When CdMnTe2 (P-3m1) is calculated with PET-OMat-S (machine-learned potential), the ΔH_f is -0.18 eV/atom.

When Co3IrSi4 (No. 146) is calculated with GGA-PBE, the ΔH_f is -0.59 eV/atom.

When Hf2MoN3 (P-3m1) is calculated with TPSS (remark: doubtful: it includes the strain energy of another functional's geometry), the ΔH_f is -1.29 eV/atom.

When Fe4Ir2PtNi (C2/m) is calculated with MACE-MPA-0 (machine-learned potential), the ΔH_f is -0.08 eV/atom.

We ran r2SCAN meta-GGA on TiTaNi2Si4 (P2/m) (remark: doubtful: it includes the strain energy of another functional's geometry) and found that its ΔH_f is -0.40 eV/atom.

When CuZnO2 (P-4m2) is calculated with MACE-MPA-0 (machine-learned potential), the ΔH_f is -1.01 eV/atom.

When LuYSc2O6 (P4/mmm) is calculated with GGA-PBE, the ΔH_f is -2.99 eV/atom.

We ran r2SCAN meta-GGA on Ba2H6Zn (No. 139) (remark: doubtful: it includes the strain energy of another functional's geometry) and found that its ΔH_f is -0.47 eV/atom.

When AlCo4CuSe8 (No. 216) is calculated with MS2 (remark: doubtful: it includes the strain energy of another functional's geometry), the ΔH_f is -0.57 eV/atom.

We ran PBE+D3 on S6SnZn5 (No. 156) and found that its ΔH_f is -0.78 eV/atom.

When LiAlTe2 (lithium aluminum telluride) (No. 166) is calculated with GGA-PBEsol (remark: doubtful: it includes the strain energy of another functional's geometry), the ΔH_f is -0.61 eV/atom.

We ran GGA-PBE on Fe3PdPt (No. 99) (remark: doubtful: it includes the strain energy of another functional's geometry) and found that its ΔH_f is -0.07 eV/atom.

We ran AM05 on AuInLu6 (No. 200) (remark: doubtful: it includes the strain energy of another functional's geometry) and found that its ΔH_f is -0.17 eV/atom.

We ran r2SCAN meta-GGA on MgZn3O4 (Cm) and found that its ΔH_f is -1.98 eV/atom.

We ran MACE-MPA-0 (machine-learned potential) on BiClO4Sc2 (No. 123) and found that its ΔH_f is -2.63 eV/atom.

We ran rSCAN on Cu2GaAlSe4 (I-4) (remark: doubtful: it includes the strain energy of another functional's geometry) and found that its ΔH_f is -0.67 eV/atom.

When Cd4HgSe5 (No. 156) (P3m1-ordered, unlike-pair fraction 10%) is calculated with DFT-LDA, the ΔH_f is -0.46 eV/atom.

We ran DFT-LDA on Hf2S3Se (No. 156) (remark: doubtful: it includes the strain energy of another functional's geometry) and found that its ΔH_f is -1.60 eV/atom.

When AlGaSb2 (No. 8) (Cm-ordered, unlike-pair fraction 56%) is calculated with r2SCAN meta-GGA, the ΔH_f is -0.24 eV/atom.

When CrDy3Pt2Sb3 (No. 109) is calculated with GGA-PBE, the ΔH_f is -0.72 eV/atom.

When Nb5P6 (No. 193) is calculated with PET-OMat-S (machine-learned potential), the ΔH_f is -0.65 eV/atom.

We ran GGA-PBEsol on AsGa5InSb5 (No. 25) and found that its ΔH_f is -0.12 eV/atom.

We ran GGA-PBE on SbNbBi2I2 (P-6m2) (remark: doubtful: it includes the strain energy of another functional's geometry) and found that its ΔH_f is 0.22 eV/atom.

When Co6TaW (No. 187) is calculated with GGA-PBE, the ΔH_f is -0.16 eV/atom.